When monoclinic Al9Co2 (111) (#14) (treated as non-magnetic) is calculated with r2SCAN, the surface energy is 1.39 J/m2.
We ran r2SCAN on orthorhombic lanthanum monogermanide (150) (#63) and found that its surface energy is 0.95 J/m2.
We ran r²SCAN+rVV10 on the (100) surface of PbCl2-type BaBrCl (Pnma) and found that its surface energy is 0.38 J/m2.
When monoclinic HoTl3S3 (100) (#11) is calculated with r²SCAN+rVV10, the surface energy is 0.24 J/m2.